First-principles data

HSE06 gives Pd3B in Pnma a N(E) within ~0.4 eV of EF of 0.273 states/eV per atom.